Relaxed structures from a DFT study of these cases:
- interstitial N in RuAl (Pm-3m)
- interstitial N next to a vacancy of Ru in RuAl (Pm-3m)
- the rearranged defect that began as N on Al's site in RuAl (Pm-3m)

They can include metastable forms and reference structures, such as a clean host or a free molecule. Learned potentials proposed many of the starting structures, and made any amorphous part.

A periodic cell (Al107NRu108, net moment 2 μB), relaxed in r2SCAN:
216
Lattice="8.9509 8.9509 8.9509 -8.9509 8.9509 -8.9509 -8.9509 -8.9509 8.9509" pbc="T T T"
Ru -8.949 8.938 -8.938
Ru -8.945 5.972 -5.963
Ru -8.948 8.931 -5.964
Ru -5.959 8.943 -5.959
Al -10.454 7.437 -4.466
Al -7.455 7.435 -4.467
Al -7.45 10.433 -4.469
Al -4.486 4.48 -4.437
Al -4.448 7.432 -4.442
Ru -11.929 2.988 -2.99
Ru -8.946 2.987 -2.985
Ru -5.97 2.98 -2.97
Ru -11.933 5.963 -2.985
Ru -8.949 5.955 -2.977
Ru -5.97 5.964 -2.964
Ru -8.948 8.935 -2.998
Ru -5.959 8.943 -2.991
Ru -2.98 8.953 -2.964
Ru -5.951 11.932 -2.998
Ru -14.913 2.966 -2.94
Ru -3.011 2.959 -2.939
Ru -3.002 5.986 -2.932
Al -10.442 1.501 -1.501
Al -7.459 1.489 -1.489
Al -4.488 1.473 -1.465
Al -1.503 1.482 -1.474
Al -13.401 4.493 -1.503
Al -10.447 4.468 -1.481
Al -7.46 4.47 -1.479
Al -4.486 4.473 -1.463
Al -10.44 7.455 -1.496
Al -7.456 7.459 -1.49
Al -4.489 7.473 -1.465
Al -1.489 7.47 -1.463
Al -7.442 10.426 -1.517
Al -4.475 10.439 -1.49
Al -1.487 10.444 -1.479
Al -4.471 13.424 -1.496
Al -1.484 13.43 -1.481
Al -1.51 16.384 -1.503
Al -16.372 1.454 -1.443
Al -1.503 4.487 -1.442
Ru -5.971 -0.005 0.009
Ru -14.905 2.982 0.013
Ru -11.958 2.967 0.002
Ru -8.954 2.979 0.005
Ru -5.974 2.979 0.015
Ru -2.983 2.976 0.015
Ru -11.926 5.973 0.005
Ru -8.952 5.966 0.006
Ru -5.975 5.966 0.016
Ru -2.991 5.975 0.023
Ru 0.007 5.967 0.015
Ru -8.947 8.947 -0.011
Ru -5.969 8.953 0.01
Ru -2.982 8.959 0.016
Ru 0.005 8.958 0.015
Ru -5.963 11.931 -0.011
Ru -2.983 11.936 0.006
Ru 0.005 11.937 0.005
Ru -2.99 14.91 0.005
Ru -16.331 1.412 1.434
Al -16.389 -1.489 1.49
Al -13.429 1.471 1.49
Al -10.446 1.486 1.502
Al -7.47 1.48 1.5
Al -4.476 1.484 1.501
Al -1.5 1.481 1.497
Al -13.406 4.486 1.506
Al -10.449 4.466 1.492
Al -7.466 4.473 1.5
Al -4.476 4.47 1.501
Al -1.485 4.468 1.497
Al -7.466 7.467 1.503
Al -4.482 7.466 1.504
Al -1.486 7.46 1.501
Al 1.5 7.459 1.501
Al -4.483 10.45 1.503
Al -1.489 10.449 1.5
Al -1.482 13.432 1.492
Al 1.497 13.429 1.502
Al -1.502 16.389 1.506
Ru 0.053 2.93 2.938
Ru -14.885 -2.961 2.972
Ru -11.957 -0.033 2.972
Ru -8.957 -0.031 2.985
Ru -5.97 -0.006 2.986
Ru -2.979 -0.012 2.988
Ru -14.898 2.98 2.987
Ru -11.939 2.977 2.988
Ru -8.956 2.977 2.987
Ru -5.97 2.978 2.985
Ru -2.97 2.981 2.987
Ru -11.922 5.977 2.987
Ru -8.955 5.97 2.985
Ru -5.972 5.967 2.984
Ru -2.981 5.964 2.984
Ru 0.003 5.954 2.987
Ru -5.971 8.954 2.988
Ru -2.984 8.955 2.984
Ru 0.005 8.953 2.985
Ru -2.986 11.939 2.985
Ru 0.006 11.939 2.987
Ru -2.994 14.906 2.987
Al -7.447 -4.485 4.529
Al -10.447 -1.481 4.514
Al -7.46 -1.494 4.485
Al -4.483 -1.504 4.47
Al -13.402 1.488 4.484
Al -10.448 1.475 4.467
Al -7.469 1.483 4.47
Al -4.476 1.486 4.467
Al -1.487 1.484 4.469
Al -13.405 4.486 4.485
Al -10.443 4.471 4.472
Al -7.459 4.475 4.473
Al -4.482 4.474 4.472
Al -1.487 4.471 4.471
Al 1.5 4.471 4.469
Al -7.475 7.461 4.472
Al -4.472 7.456 4.467
Al -1.49 7.465 4.472
Al 1.498 7.46 4.467
Al -1.491 10.443 4.473
Al 4.478 10.444 4.485
Al -4.478 10.459 4.472
Al 1.501 10.452 4.47
Al -1.487 13.427 4.472
Al 1.509 13.432 4.467
Al -10.437 -4.481 4.81
Ru 0.008 2.976 5.939
Ru -2.984 5.968 5.948
Ru -8.925 -5.993 6.033
Ru -8.926 -2.956 6.012
Ru -5.963 -2.978 5.979
Ru -8.947 0.002 5.981
Ru -5.969 -0.004 5.96
Ru -2.987 -0.009 5.96
Ru -11.922 2.981 5.974
Ru -8.955 2.979 5.965
Ru -5.975 2.978 5.958
Ru -2.987 2.974 5.95
Ru -11.93 5.965 5.966
Ru -8.955 5.961 5.961
Ru -5.973 5.979 5.968
Ru 0.01 5.971 5.95
Ru 2.993 5.971 5.96
Ru -8.933 8.946 6.011
Ru -5.966 8.95 5.96
Ru 5.962 8.947 5.979
Ru -2.995 8.956 5.968
Ru 0.006 8.959 5.958
Ru 2.987 8.953 5.96
Al -4.492 1.477 7.44
Al -1.487 1.48 7.432
Al -7.468 4.475 7.45
Al -4.48 4.473 7.43
Al -1.49 4.474 7.405
Al 1.504 4.47 7.432
Al -4.487 7.471 7.436
Al -1.489 7.464 7.43
Al 1.507 7.476 7.44
Al -7.449 -4.464 7.477
Al -7.441 -1.479 7.486
Al -4.475 -1.492 7.463
Al -7.456 1.492 7.462
Al -7.453 7.449 7.453
Al 4.475 7.458 7.463
Al -4.465 10.437 7.453
Ru -2.981 -0.002 8.94
Ru -5.97 2.982 8.941
Ru -3.007 2.956 8.904
Ru 0.027 2.956 8.903
Ru -5.967 5.966 8.938
Ru -3.017 6.001 8.905
Ru 0.028 5.99 8.904
Ru 2.986 5.965 8.94
Ru -2.982 8.951 8.938
Ru 0.001 8.954 8.941
Ru -8.94 -5.978 8.957
Ru -5.953 -2.985 8.962
Ru -5.962 0.004 8.96
Ru -8.934 5.99 8.953
Ru 5.968 8.937 8.962
Al -1.493 4.477 10.105
Al -7.449 -4.468 10.448
Al -1.487 -1.48 10.447
Al -4.472 1.495 10.433
Al -1.49 1.486 10.403
Al 1.492 1.492 10.436
Al -4.477 4.475 10.409
Al 1.498 4.473 10.403
Al 4.464 4.471 10.447
Al -4.47 7.454 10.423
Al -1.491 7.46 10.409
Al 1.489 7.456 10.433
Al -4.464 -1.484 10.451
Al -7.448 1.502 10.451
Al 4.468 7.448 10.451
Ru -5.955 -2.988 11.939
Ru -5.962 0.003 11.937
Ru -2.975 0.03 11.937
Ru -0.003 0.029 11.939
Ru -5.937 2.99 11.936
Ru -2.974 2.987 11.938
Ru -0.005 2.988 11.941
Ru 2.954 2.986 11.939
N -1.487 4.471 11.933
Ru -2.972 5.955 11.936
Ru -0.004 5.958 11.938
Ru 2.954 5.958 11.937
Al -4.464 -1.485 13.42
Al -1.484 -1.475 13.432
Al 1.486 1.498 13.445
Al 4.458 4.468 13.432
Al -1.483 1.48 13.48
